DFT results

Compound, Space group, Theory, Result
Ba2N3Ta, #63, HSE, theoretical minimum direct band gap 2.44 eV; theoretical band gap including spin-orbit coupling 2.39 eV; theoretical Eg^dir (with SOC) 2.45 eV
Cl7Li3Pu, #8, r²SCAN+rVV10, formation energy per atom -2.08 eV atom⁻¹
FeRhIrZn, F-43m, r²SCAN, reflectance at 450 nm 63 %; reflectance at 550 nm 61 %; reflectance at 633 nm 61 %; reflectance at 650 nm 60 %
NbPd4Zr5, #123, r²SCAN, nearest-neighbour Zr–Pd distance 2.82 Å; nearest-neighbour Zr–Nb distance 2.93 Å
MoPt, #38, r²SCAN, average interband contribution to Im(ε) in the 800–2500 nm range 61
C3OS3Y8, #166, r²SCAN, carbon electric field gradient (Vzz) -0.42 ×10²¹ V/m²; carbon electric field gradient (EFG) asymmetry parameter 0.70; oxygen electric field gradient (Vzz) -0.07 ×10²¹ V/m²; oxygen electric field gradient (EFG) asymmetry parameter 0.00; O quadrupolar coupling constant CQ (absolute value) 0.046 MHz; highest-frequency O NQR line 0.014 MHz
Fe3Ge2Sr, #194, r²SCAN, strontium electric field gradient (Vzz) -2.94 ×10²¹ V/m²; strontium electric field gradient (EFG) asymmetry parameter 0.00; Sr quadrupolar coupling constant CQ (absolute value) 21.7 MHz; highest-frequency Sr NQR line 3.61 MHz; germanium electric field gradient (Vzz) 1.85 ×10²¹ V/m²; germanium electric field gradient (EFG) asymmetry parameter 0.00
AsBaFSe2, #2, r²SCAN+rVV10, shear modulus 13.8 GPa; Young modulus 34.9 GPa; Poisson coefficient 0.26; theoretical density 4.98 g/cc; hydrostatic bulk modulus 22.5 GPa; A^U 1.3
GaNY3, #221, r²SCAN, bulk elastic modulus 95 GPa
SrCdGeSe4, Ama2, r²SCAN+rVV10, splitting of the top two valence bands 0.08 eV
CaO5TiV, #15, r²SCAN+U, average Bader charge of Ca 1.64 e; average Bader charge of Ti 2.41 e; average Bader charge of V 2.12 e; average Bader charge of O -1.23 e
Co3Ta2, #43, r²SCAN, mean Ta Bader volume 13.6 Å³; mean Co Bader volume 12.8 Å³
Zn2InRuO6, C2/c, r²SCAN, asymptotic Curie temperature -277 K
Cu10YZn2, #69, r²SCAN, average Bader charge of Y 1.77 e; average Bader charge of Cu -0.17 e; average Bader charge of Zn -0.01 e
H3O3Sc, #148, r²SCAN, average Bader charge of Sc 2.18 e; average Bader charge of O -1.33 e; average Bader charge of H 0.61 e
Ga2Mn2Si, #164, r²SCAN, shear modulus 53.1 GPa; Young modulus 138 GPa; Poisson coefficient 0.30; theoretical density 6.39 g/cc; hydrostatic bulk modulus 113 GPa; A^U 1.8